Calculated properties

mBJ gives Al3Ga2InN6 (space group Cm, No. 8) a calculated smallest direct gap of 3.573 eV.